First-principles data

Crystal  Space group  Method  Result
Ba2InO3Br  P4/nmm  GW (G₀W₀@r2SCAN)  computed Eg^dir 4.31 eV; Z_VBM 0.77; quasiparticle renormalization factor Z at the CBM 0.83; computed band gap with SOC 3.70 eV; computed SOC-corrected minimum direct gap 4.27 eV
triclinic LiMn2(PO4)2·2H2O  P1  r2SCAN+U  computed Eg^dir 0.97 eV
monoclinic CrP2S7Tl  C2  DFT-HSE06  computed Eg^dir 2.91 eV; computed band gap with SOC 2.87 eV
triclinic F6I2Sb  P-1  DFT-HSE06  computed Eg^dir 1.22 eV; computed band gap with SOC 1.20 eV; computed SOC-corrected minimum direct gap 1.24 eV